{"compound": "Zr4AuCu", "space_group": "Cmmm", "method": "HSE", "lowest zone-center optical phonon frequency (negative if imaginary) [cm^-1]": 64.19}
{"compound": "BaSnSb₂O₈", "space_group": "P3̄m1", "method": "SevenNet-0 (machine-learned potential)", "volume [Å³/atom]": 18.7}
{"compound": "ScNb₂B₄", "space_group": "Immm", "method": "HSE", "volume [Å³/atom]": 10.6}
{"compound": "CaPd₃B", "space_group": "P4mm", "method": "HSE", "formation enthalpy [eV per atom]": -0.66}
{"compound": "Ba₆ZrSe₅S₃", "space_group": "Fmm2", "method": "r²SCAN", "volume [Å³/atom]": 35.7}
{"compound": "CaMn₂P₂", "space_group": "P3̄m1", "method": "HSE", "remark": "doubtful: it relaxed to a cell whose proportions differ from the given one's by over 8%", "formation enthalpy [eV per atom]": -0.87}
{"compound": "TiIr₄Al₃", "space_group": "I4/mmm", "method": "r²SCAN-L", "remark": "doubtful: it includes the strain energy of another functional's geometry", "formation enthalpy [eV per atom]": -0.98}
{"compound": "Mg₂CdZnO₄", "space_group": "P4mm", "system": "(001) in-plane biaxial strain of -3%", "method": "B3LYP", "calculated direct band gap [eV]": 3.374}